Computed values

r2SCAN meta-GGA predicts that an O atom (bonded to 1 In and 2 Ga at 1.87 to 2.23 Å) in InGaZnO4 quenched into the amorphous state at 270 K ps⁻¹ (sample 1, generated by quenching, no defect introduced) (remark: such values missed their lab check; a learned potential made the glass) has a nuclear quadrupole coupling constant C_Q of ¹⁷O of 3.71 MHz and a η (EFG) of 0.62.